Calculated properties

Calculations on IrRhIn4 [P4/mmm, #123] with PBEsol yield an E_form of -0.22 eV/atom.